## SiHF* → SiH* + F* on Ru(0001)
rev-vdW-DF2 results
remark: the barrier may be far too high, as the path may not begin at the reactant's lowest pose
dTS(F-Si), breaking bond: 2.51 Å
magnitude of the imaginary frequency at the transition state in the rigid-slab approximation: 150 1/cm
net atomic Bader charges summed over the adsorbate in the transition state: -0.06 e
ZPE correction to the forward barrier: -0.01 eV